DFT results

Calculations on θ-CuAl2(101) [I4/mcm, no. 140] (film thickness 9.4 Å) with LDA (remark: doubtful: it includes the strain energy of another functional's geometry) yield a surface energy per unit area of 1.37 J m⁻². With HSE06, we obtain for substitutional sulfur on the tellurium site (S_Te) (4-fold site) in orthorhombic Sc3Te4 [Pbam, no. 55] (1 in every 16 substituted) a ΔE_sub of -0.93 eV. Calculations on tetragonal GaInAs2 [P4/mmm, no. 123] with PBEsol yield an atomic volume of 20.8 Å3/atom. Calculations on W2S3Te [C2/m] with rVV10 yield a hole eff. mass (directional harmonic avg.) of 0.824 mₑ, a shear modulus (VRH average) of 34.04 GPa, a Hill-averaged Young's modulus of 84.17 GPa and a Poisson's ratio from the Hill-averaged bulk and shear moduli of 0.236. With HSE06, we obtain for substitutional germanium on the arsenic site (Ge_As) in monazite-type lanthanum orthoarsenate [P21/c, no. 14] (1 in every 4 substituted) a theoretical maximum gap around the Fermi energy of 4.024 eV, a theoretical E_gap (HOMO-LUMO) of 2.264 eV, a net spin magnetization integrated over the cell of 1 μB and a largest atomic spin magnetic moment of 0.752 μB. Calculations on Ti3Pd2PtIn3 [P-62m] with LDA yield a N(E) within ~0.4 eV of EF of 0.718 states/eV per atom and a largest atomic spin magnetic moment of 0.000 μB. Calculations on a (110)-oriented slab of hafnium(IV) oxide (about 11 Å thick, with sulfur in place of the outermost oxygen) with PBEsol yield an IP of 4.15 eV. With PBEsol+DMFT, we obtain for inverse spinel NiFe2O4 [Imma] a highest long-lived on-site d-electron moment in the paramagnetic (PM) phase of 4.741 μB and a maximum equal-time d-shell moment of 4.765 μB. With PET-OMat-S (machine-learned potential), we obtain for tetragonal Cu2CoSc3 [P4/mmm, no. 123] (remark: without LO-TO splitting) a top zone-centre optical mode of 262 cm^-1. Calculations on tetragonal Ru5Zr4Y(110) [P4/mmm, no. 123] (film thickness 4.6 Å) with HSE06 yield a theoretical bandgap of 0.00 eV. With r2SCAN+rVV10, we obtain for a neutral Te-on-W antisite in WMoSe3Te [P-6m2] (48-atom cell) (remark: doubtful: the moment doesn't fit the electron count, so bands are partly filled on this k-mesh) a net spin magnetization integrated over the cell of 1.151 μB and a largest atomic spin magnetic moment of 0.483 μB. With r²SCAN, we obtain for monoclinic Al2In2BP5 [Cm, no. 8] an enthalpy of formation of -0.38 eV/atom. Calculations on tetragonal MoKCs2BrCl5 [I4mm, no. 107] with HSE06 yield a largest atomic spin magnetic moment of 2.538 μB and a formation energy referenced to the Fm-3m phases of Cs2KMoBr6 and Cs2KMoCl6 of 1.981 meV atom⁻¹. Calculations on the (001) surface of NiPt [I41/amd] (3.8 Å film) with LDA yield a magnetization M of 0.58 μ_B/atom. Calculations on tetragonal PbTe2 [I4/mcm, no. 140] with MS1 yield a N(E) within ~0.2 eV of EF of 0.101 states/eV per atom. Calculations on Ti4C2SSe [P-6m2] with r²SCAN yield an atomic volume of 12.9 Å3/atom. Calculations on rhombohedral SrBaF2(11-20) [R-3m, no. 166] (film thickness 11.0 Å) with HISS+SOC yield a theoretical bandgap of 0.00 eV. Calculations on the (100) surface of SrIn2I4 [C2/m] (12.2 Å film) with PBEsol yield an IP of 5.59 eV. With SevenNet-l3i5 (machine-learned potential), we obtain for tetragonal Pt2CoZr(100) [I4/mmm, no. 139] (film thickness 7.8 Å) a surface energy per unit area of 1.93 J m⁻². Calculations on rhombohedral SnZnRh4Sc2 [R-3m, no. 166] with PET-OMat-S (machine-learned potential) yield a single-crystal elastic constant C44 of 62.66 GPa, a Poisson's ratio from the Hill-averaged bulk and shear moduli of 0.300, a polycrystalline longitudinal elastic wave velocity vl of 5.234 km s⁻¹, a shear sound speed (polycrystalline) of 2.795 km s⁻¹ and a Debye temperature ΘD from the average sound velocity of 369.2 K. With r²SCAN, we obtain for V3W2Al [P4/mmm] an enthalpy of formation of -0.15 eV/atom. Calculations on orthorhombic MgCaBa2Ge2 [Pmc21, no. 26] with PET-OMAD-S (machine-learned potential) yield an enthalpy of formation of -0.56 eV/atom. With PBEsol, we obtain for cubic UHf3N4 [Pm-3m, no. 221] a calculated density of 14.32 g/cm^3, a ⟨dNN⟩ of 2.291 Å, a unit-cell parameter a of 4.582 Å, a U–neighbour distance averaged over the 6 closest atoms of 2.291 Å and a Hf–neighbour distance averaged over the 6 closest atoms of 2.291 Å. With HSE06, we obtain for orthorhombic Mo2TiWSe8 [Imm2, no. 44] a N(E) within ~0.4 eV of EF of 0.201 states/eV per atom. Calculations on rhombohedral NbTiHf2N4 [R3m, no. 160] with r²SCAN yield an atomic volume of 10.9 Å3/atom. With r²SCAN, we obtain for triclinic Pd3NiCo4Fe2 [P1, no. 1] a N(E) within ~0.4 eV of EF of 0.830 states/eV per atom, a DOS spin polarization near EF of -69.73 % and a largest atomic spin magnetic moment of 2.982 μB. Calculations on substitutional lead on the tantalum site (Pb_Ta) in monoclinic In2NbTa2Se6 [C2, no. 5] (1 in every 6 substituted) with MS1 (remark: doubtful: it includes the strain energy of another functional's geometry) yield a ΔE_sub of 3.26 eV. Calculations on rhombohedral Cu3CaSe3 [R-3, no. 148] with r²SCAN yield a N(E) within ~0.4 eV of EF of 0.623 states/eV per atom. Calculations on cubic ZnCoRhMn(110) [F-43m, no. 216] (film thickness 6.1 Å) with r²SCAN (remark: doubtful) yield a surface energy per unit area of 1.73 J m⁻². Calculations on monoclinic SnSeTe(100) [C2/m, no. 12] (film thickness 11.6 Å) with PBEsol (remark: doubtful: the cell's symmetry or starting geometry may have kept it from a lower structure) yield a surface energy per unit area of 0.16 J m⁻². With PBEsol, we obtain for tetragonal PtRh4 [I4/m, no. 87] an enthalpy of formation of -0.02 eV/atom. Calculations on substitutional iridium on the platinum site (Ir_Pt) (site 3 of 5) in tetragonal GaPt12Mn3 [P4/mmm, no. 123] (doped with 8.33% iridium) with HSE06 yield a N(E) within ~0.4 eV of EF of 0.463 states/eV per atom, a DOS spin polarization near EF of 9.88 %, a net spin magnetization integrated over the cell of 14.54 μB and a largest atomic spin magnetic moment of 4.347 μB.